| Formula | Space group | Theory | Formation energy from the elements [eV per atom] |
|---|---|---|---|
| CrTe<sub>5</sub> | Cmmm | SevenNet-0 (machine-learned potential) | -0.09 |
| Ga2SSe2 | Immm | PET-OMat-S (machine-learned potential) | -0.35 |